Calculated properties

rhombohedral CrI$_6$InTl$_2$ (R$\bar{3}$) was studied in r²SCAN, where its electron effective mass equals 1.75 m₀.

monoclinic AsGePZn (Cc) was studied in r²SCAN, where its electron effective mass equals 0.20 m₀.

Within r2SCAN+rVV10, In2ZrS4Cl2 (C2/m) is found to have an electron effective mass of 1.66 m₀.

Within r2SCAN+rVV10, orthorhombic AuCsMnTe$_2$ (Cmme) is found to have an electron effective mass of 0.70 m₀.

monoclinic CaCdI$_4$ (P2/m) was studied in r2SCAN+rVV10, where its electron effective mass equals 0.65 m₀.

trigonal GaInS$_3$ (P$\bar{3}$m1) was studied in r2SCAN+rVV10, where its electron effective mass equals 0.24 m₀.

Within r²SCAN, orthorhombic O$_3$PbRb$_2$ (Cmc2$_1$) is found to have an electron effective mass of 0.49 m₀.

monoclinic O$_6$Sb$_2$Sr (C2/m) was studied in r²SCAN, where its electron effective mass equals 0.43 m₀.

monoclinic Ca$_2$GaO$_6$Sb (P2$_1$/c) was studied in r²SCAN, where its electron effective mass equals 0.47 m₀.

ThSeS (P42/mmc) was studied in r²SCAN, where its electron effective mass equals 0.90 m₀.

orthorhombic I$_2$O$_5$Sc$_2$Sr$_3$ (Cmcm) was studied in r2SCAN+rVV10, where its electron effective mass equals 0.88 m₀.

rhombohedral Ca$_3$NSb (R$\bar{3}$m) was studied in r2SCAN, without spin-orbit coupling, where its electron effective mass equals 0.65 m₀.

Within r²SCAN, tetragonal BCuO$_2$ (I$\bar{4}$2d) is found to have an electron effective mass of 0.54 m₀.

Within r2SCAN+rVV10, rhombohedral In$_2$Se$_4$Zn (R3m) is found to have an electron effective mass of 0.11 m₀.

Within r²SCAN, rhombohedral Ga$_2$GeMgO$_6$ (R3) is found to have an electron effective mass of 0.31 m₀.

tetragonal CaLi$_2$O$_7$Ta$_2$ (I4/mmm) was studied in r²SCAN, where its electron effective mass equals 0.46 m₀.